Simulation summary

In₂O₃(111) (bixbyite, Ia-3, fluorinated surface, 3.4 F/nm²), reaction InBr2* + F* → In vacancy + InFBr2(g) at a top In atom (originally bonded to 3 O and 3 F), lateral cell area of 1.78 nm² | rev-vdW-DF2//r²SCAN+rVV10 (remark: not checked against measurements; a state may be metastable) | energy cost of releasing the etch product from the surface into the gas phase: 4.85 eV
single Cu atom on unsupported pristine monolayer hexagonal BN at 4% equibiaxial tensile strain | rev-vdW-DF2 on r²SCAN+rVV10 geometries (remark: not checked against measurements) | through-plane migration barrier across the sheet from the landing site: 5.41 eV
*Ir(CH₂CHCH₂)₃ + *O → *Ir(CH₂CHCH₂)₂(CH₂CCH₂) + *OH on Ir(211) | r²SCAN+rVV10//rev-vdW-DF2 (remark: this method puts whole depositions too far uphill) | surface reaction energy ΔE, each adsorbate in its own cell: -0.53 eV
α-GaN, O in an interstitial position, q = +1, 1 unpaired spin, defect density 1e20 cm⁻³, without phonon-carrier scattering | HSE06 (partly with r²SCAN force constants) + T-matrix and Boltzmann transport (remark: the same calculation in r2SCAN missed its lab check on dopants that give free carriers; the defect's scattering is probably a little low; leaves out scattering by the defect's spin or reorientation; from a small supercell, whose images affect the defect strongly) | mean defect-induced phonon scattering rate at 1 THz: 0.045 ns⁻¹ | mean defect-induced phonon scattering rate at 1.5 THz: 0.27 ns⁻¹ | mean defect-induced phonon scattering rate at 2 THz: 1.1 ns⁻¹ | mean defect-induced phonon scattering rate at 3 THz: 13 ns⁻¹ | mean defect-induced phonon scattering rate at 4 THz: 81 ns⁻¹ | mean defect-induced phonon scattering rate at 6 THz: 45 ns⁻¹
amorphous In-Ga-Zn oxide (In:Ga:Zn = 3:1:2), O atom (bonded to 3 In at 2.09 to 2.15 Å), defect-free, quenched sample 6 | LAK on r²SCAN geometries (remark: such values missed their lab check; a learned potential made the glass) | NQCC C_Q for ¹⁷O: 4.95 MHz
gas-phase dissociative electron attachment e⁻ + AlMe2(CF3) → AlMe2⁻ + CF3 | PBE0-D3(BJ)//ωB97X-D3(BJ) (remark: not checked against measurements) | 0 K thermochemical threshold energy: 2.54 eV
diamond cubic Si in Fd3̄m, cubic, Ni in an interstitial position paired with substitutional B, most stable configuration of each charge state | DD-r²SCAN | (0/-) acceptor level above the valence band: 0.33 eV | pressure coefficient of the energy separation from the VBM up to the (0/-1) level: -13 meV/GPa | pressure coefficient of the energy separation from the (0/-1) level up to the CBM: -4 meV/GPa
the gas-phase reaction AsH2(tBu) → AsH2 + tBu | a collision-limit estimate on PBE0-D3(BJ) (remark: not checked against measurements) | maximum possible log10 k∞ at 200 °C, k∞ in s⁻¹: -5.5 | maximum possible log10 k∞ at 300 °C, k∞ in s⁻¹: -1.2 | maximum possible log10 k∞ at 400 °C, k∞ in s⁻¹: 1.8